Calculated properties

3C-SiC (F-43m) with Ga on 6.25% of the C sites (3.0×10²¹ cm⁻³) (periodic array of neutral dopants, at the undoped r2SCAN lattice, no spin-orbit coupling) was studied in LAK on r²SCAN geometries (remark: not checked against measurements; its carriers are neither clearly free nor bound; the valence band edge is ill-defined), where its calculated mean energy of the second-lowest minority-spin impurity band in the gap (above the valence band edge) equals 1.16 eV, its calculated bottom of the second-lowest minority-spin impurity band in the gap (above the valence band edge) equals 0.80 eV, its calculated top of the second-lowest minority-spin impurity band in the gap (above the valence band edge) equals 1.53 eV, its filling of the second-lowest minority-spin impurity band in the gap equals 63 %, its share on Ga of the second-lowest minority-spin impurity band in the gap equals 30 % and its percentage of the second-lowest-energy minority-spin dopant-induced gap band residing on atoms next to gallium equals 26 %.

Within rev-vdW-DF2, the band of the Al-N stretch of NH bonded to Al and Hf (mixed with the Hf-N stretch of NH bonded to Al and Hf; wag of NH2 bonded to Al and Hf; one mode per cell) at the reacting site after the step N-H* + HfCl4 → N-HfCl3* + HCl on AlN(10-10), with one NH2 on each top Al and one H on each top N (0.9 nm² cell) (remark: the product may have lower forms) is found to have a d_avg of the bonds involved in the stretching mode of 1.839 Å.

Within PBE0-D3(BJ) on r²SCAN+rVV10 geometries, one Kr atom in vitreous HfSiO4 (passing through a ring of 3 Hf, 4 Si and 7 O at one periodic cell's bottleneck, centred 1.94 Å from the nearest atom of the undisturbed structure, closest contact 2.53 Å between Kr of the gas and O of the glass) (remark: not checked against measurements; a learned potential made the glass; bonds of the glass change) is found to have a bottleneck energy of the easiest permeation path through the glass, relative to the permeant in vacuum of 2.67 eV and an energy barrier for diffusion along the easiest path through the glass (highest point minus lowest-energy site) of 2.44 eV.

wurtzite Ga0.75Sc0.25N doped with 4.17% Lu on the cation sites (0 GPa, Ga34Sc12Lu2N48 quasirandom supercell, single configuration, one polar domain) was studied in r2SCAN (remark: not checked against measurements), where its C11 equals 288 GPa, its C12 equals 137 GPa, its C13 equals 118 GPa, its C33 equals 250 GPa and its C44 equals 78 GPa.

Within ωB97M-V//ωB97X-D3(BJ), the gas-phase dissociative ionization e⁻ + BMe2(NHMe) → BMe(NHMe)⁺ + CH3 + 2 e⁻ (remark: not checked against measurements) is found to have a thermochemical onset at 0 K of 10.19 eV.

Within PBEsol, the jump of one solute Mg atom into a neighboring Rh vacancy in Rh in Fm-3m (2.69 Å jump with fractional vector 0, 0.5, 0.5) (remark: not checked against measurements) is found to have an energy barrier E_b of 0.60 eV.

A nearest-neighbor Ga_{Si}–Cu_{i} pair in diamond cubic Si in Fd-3m (lowest-energy configuration for each charge state) was studied in r2SCAN, where its relaxation volume in charge state 0 equals 7.4 Å^3, its dE_f/dε for biaxial strain in the (001) plane, tension positive, q = 0 equals -57 meV/%, its dE_f/dε for uniaxial stress ∥ [110] (ε > 0 in tension, q = 0, min. over orientations) equals -30 meV/% and its dE_f/dε for uniaxial stress ∥ [110] (ε > 0 in tension, q = 0, max. over orientations) equals -23 meV/%.

the planar-constrained layered hexagonal phase of GaN with 2.08% of the cations replaced by Mg and 2.08% of the anions by O (no applied stress, one SQS realization with cell contents Ga47MgN47O) was studied in LDA (remark: not checked against measurements), where its lattice parameter a equals 3.282 Å and its lattice constant c equals 4.664 Å.

Within r2SCAN, Cl_{i} in W in Im-3m (remark: not checked against measurements; may not be converged with the cell's size) is found to have a formation energy relative to the most stable Cl site of 3.75 eV.

rutile-phase TiO2 containing 2 Nd in place of Ti and 1 vacant O site per 12 formula units (most stable of the configurations tested, unstressed P1 structure, axes as in ideal rutile with a ≤ b) was studied in PBEsol on r²SCAN+rVV10 geometries (remark: not checked against measurements; the rutile cell is partly reconstructed; the rutile cell can't hold a distortion that may lower it), where its a-axis Born effective charge averaged over the O atoms equals -2.73 e, its average Z*_bb(O) equals -2.87 e and its mean Born effective charge Z*_cc of O equals -2.90 e.

gaseous SnI (name: tin monoiodide) was studied in binary-encounter-Bethe (BEB) theory on Hartree-Fock orbitals with an ωB97M-V threshold (remark: not checked against measurements), where its Maxwellian-averaged ionization rate coefficient at an electron temperature of 2 eV equals 1.3e-15 m³/s, its Maxwellian-averaged ionization rate coefficient at an electron temperature of 3 eV equals 6.8e-15 m³/s, its Maxwellian-averaged ionization rate coefficient at an electron temperature of 5 eV equals 3e-14 m³/s and its Maxwellian-averaged ionization rate coefficient at an electron temperature of 10 eV equals 1.1e-13 m³/s.

Within HSE06, polar orthorhombic (Pca21) Hf0.5Zr0.5O2 with Y on 6.25% of the cation sites, Ge on 3.12% of the cation sites and compensating vacancies on 1.56% of the O sites (stress-free, one quasi-random Zr15Hf14Y2GeO63 cell) (remark: not checked against measurements) is found to have a lattice parameter a of 5.263 Å, a unit-cell dimension along the b axis of 5.063 Å and a lattice constant c of 5.095 Å.

gaseous HfF4(PMe3) (name: tetrafluoro(trimethylphosphine)hafnium) was studied in PBE0-D3(BJ)//ωB97X-D3(BJ) (remark: not checked against measurements; the ion is at best metastable), where its vertical electron detachment energy of the anion equals 0.84 eV.

H2O adsorbed on a full inhibitor layer of (dimethylamino)trimethylsilane (bound by SiMe3(NMe2) + H* → SiC3H9* + C2H7N; 0.7 per nm²) on methylated amorphous SiO2 (a model of SiOCH), with 2.8 Si-CH3 and 1.4 OH per nm² (1.45 nm² cell) was studied in optB88-vdW//r²SCAN+rVV10 (remark: r2SCAN+rVV10 missed its lab check on layers' densities and losses; one patch of a glass that a learned potential made; the slab may have a lower form), where its adsorption energy for molecular (undissociated) adsorption, negative if favorable equals -0.35 eV.

an additional Al atom dissolved in a-SiC:H (42% H) (averaged over the lowest-energy site in each cell) was studied in r2SCAN (remark: not checked against measurements; the glass is a bond-switching model), where its (+/0) donor level above the valence band equals 1.25 eV.

Pca2₁ ZrO2 with Ce on 6.25% of cation sites, the dopants filling neighbouring cation planes one after another along b (σ = 0, Zr30Ce2O64 cell, lowest unconstrained +P → −P path found for 32 f.u.) was studied in HSE06 on r²SCAN+rVV10 geometries, where its calculated E_gap (at the transition state) equals 4.11 eV.

A Si atom (bonded to 3 O and C) of gaseous trimethoxy(phenyl)silane (SiPh(OMe)3) (isolated molecular species) was studied in PBEsol ΔSCF on r²SCAN+rVV10 geometries, where its Si 2p3/2 ionization potential (IP, relative to vacuum, aligned to one experimental line) equals 107.02 eV and its XPS chemical shift of Si 2p3/2 vs. Si bonded to 4 H in SiH4(g) equals -0.08 eV.

Within r²SCAN+rVV10, the reaction WF6 → WF5* + F* (dissociative adsorption) on bare Ru(0001) (1.01 nm² cell) (remark: the saddle covers only a later part of the step) is found to have a Bader charge on the reacting Ru atom in the transition state of -0.15 e, a Bader charge on the reacting W atom in the transition state of 2.65 e and a Bader charge on the reacting F atom in the transition state of -0.68 e.

The reaction Co(C5H5)(CO)* → Co(C5H5)* + CO* (further dissociation; following CoCp(CO)2 → Co(C5H5)(CO)* + CO*; the grafted Co is bonded to three Ir of the surface) on clean (111) surface of Ir (lateral cell area of 1.02 nm²) was studied in rev-vdW-DF2//r²SCAN+rVV10 (remark: not checked against measurements; a structure isn't fully relaxed; its electronic state is in doubt; other bonds change too; the initial surface has a lower form), where its reaction energy ΔE equals -0.63 eV.

CCCCHO* dissociation to CCCCO* + H* at the (110) surface of molybdenum was studied in harmonic transition-state theory on rev-vdW-DF2 (remark: this method missed its lab check on barriers), where its base-10 logarithm of the forward reaction rate constant in s⁻¹ at 200 °C equals 1.9, its base-10 logarithm of the forward reaction rate constant in s⁻¹ at 300 °C equals 4.0, its base-10 logarithm of the forward reaction rate constant in s⁻¹ at 400 °C equals 5.4 and its log10 of the reverse reaction rate per site in s⁻¹ at unit coverages and 300 °C equals 5.2.

Within HSE06 ΔSCF on r²SCAN geometries, a nearest-neighbor Cl_{O}–O_{i} pair in monoclinic ZrO2 in P21/c (charge -1, on the O site with 3 Zr at 2.05 to 2.16 Å, atom: Cl with 4 Zr at 2.47 to 2.84 Å and 10 O at 2.53 to 3.05 Å, part of the defect) (remark: such values missed their lab check, which had only other elements) is found to have a Cl 2p core-level shift with respect to Cl_O in the +1 charge state of -0.66 eV.

gaseous ZnHCl (name: chlorohydridozinc) was studied in binary-encounter-Bethe (BEB) theory on Hartree-Fock orbitals with an ωB97M-V threshold (remark: not checked against measurements), where its peak electron-impact total ionization cross section (TICS) equals 6.54 Å² and its incident electron energy at maximum ionization cross section equals 72 eV.

the reaction Ti(N(CH3)2)2(NH2)Cl* → Ti(N(CH3)2)2(NH2)* + Cl* on N/Ti-terminated TiN(100) was studied in r²SCAN+rVV10//rev-vdW-DF2 (remark: the same calculation in rev-vdW-DF2 missed its lab check; the top lies below the separated reactants or products), where its E_TS − E_IS, with the adsorbed reactant as initial state equals 1.19 eV.

Within PW6B95-D3(BJ)//ωB97X-D3(BJ), the gas-phase oxidative addition IrCl(CO)3 + HCl → IrHCl2(CO)3 (remark: the same calculation in ωB97M-V missed its lab check on activation energies) is found to have an activation enthalpy at 298 K relative to the separated reactants on the singlet surface of 88.2 kJ mol⁻¹.

Ga_{Ag} in Ag in Fm-3m was studied in RPBE + defect scattering theory, where its specific residual resistivity (dilute limit) equals 2.64 μΩ cm per at.%.

O vacancy near the amorphous Al2O3/amorphous SiO2 interface (4.4 Å into the amorphous Al2O3 from interface 1, site bonded to 3 Al, E_F at the VBM of amorphous Al2O3, vs. O2 molecules) was studied in r2SCAN (remark: one site in one model; not converged with the cell's size; a lower structure may be missing; not checked against measurements), where its defect formation energy in charge state +2 equals 0.62 eV.

An In atom (bonded to 5 O; to 6 O without the defect; 2.35 Å from the defect) at an O vacancy holding one H (charge +1; as H on metal; the missing O was bonded to 3 In; nearest metals In at 2.1 Å, In at 2.2 Å, In at 2.3 Å, In at 3.5 Å and In at 3.8 Å) in amorphous In-Ga-Zn oxide (In:Ga:Zn = 10:1:1) was studied in r2SCAN (remark: such values missed their lab check, which had only other elements; a learned potential made the glass; the sign means little, as η is near 1), where its ¹¹⁵In quadrupole coupling C_Q (eQV_zz/h) equals 178 MHz and its quadrupolar asymmetry equals 0.91.

the reaction SiN(CH3)2(a) → N(CH3)2(a) + Si(a) on δ-Ni2Si(100), Ni termination, b < a < c axis convention was studied in optB88-vdW//rev-vdW-DF2 (remark: not checked against measurements; the surface itself rearranges), where its energy of reaction with all species adsorbed separately equals 0.08 eV.

Within PBE0-D3(BJ)//ωB97X-D3(BJ), the gas-phase dissociative electron attachment e⁻ + c-C4F8 → c-C4F7⁻ + F (parent molecule: octafluorocyclobutane) (remark: not checked against measurements) is found to have a thermochemical onset at 0 K of 1.70 eV.

Within ωB97M-V//ωB97X-D3(BJ), the ionizing collision of an electron with a free TiF4(C2H4) molecule producing TiF3(C2H4) + F⁺ + 2e (remark: not checked against measurements) is found to have a thermochemical onset at 0 K of 22.58 eV.

the ScSi(010) slab with one Ni atom substituted at the Si site 5.4 Å below its Sc-terminated surface (axes c < a < b) was studied in r²SCAN+rVV10 on rescaled rev-vdW-DF2 geometries (remark: the same calculation in rev-vdW-DF2 missed its lab check on pure metals; run without spin, though it may be magnetic), where its substitution energy relative to bulk Si and ferromagnetic bulk Ni equals 0.94 eV.

Within r²SCAN+rVV10, tetragonal (P42/nmc) HfO2 with Ca on 6.25% of the cation sites and compensating vacancies on 3.12% of the O sites (clamped to the polar phase's (001) plane at -2% biaxial strain, in its own lowest orientation, one quasi-random Hf30Ca2O62 cell) (remark: this method missed its lab check; the tetragonal cell is distorted, and is tetragonal only on average) is found to have a one third of the trace of the static dielectric tensor at fixed strain of 23.4, a clamped out-of-plane static dielectric constant with the c axis lying in the film plane of 24.8, a lowest principal low-frequency permittivity at constant strain, electronic plus ionic of 21.0, an intermediate principal value of the clamped static dielectric tensor of 24.2 and a maximum principal value of the clamped static dielectric tensor (constant strain) of 25.0.